Calculated properties

PbTe₃ (space group P4/mmm)
functional: DFT (PBEsol)
formation enthalpy: -0.14 eV/atom